crystal	space group	case	method	emission linewidth at 300 K for hole capture by the -1 charge state [eV]
rock-salt SrS	Fm-3m	N on S's site	r²SCAN+rVV10 with HSE06 band edges	0.47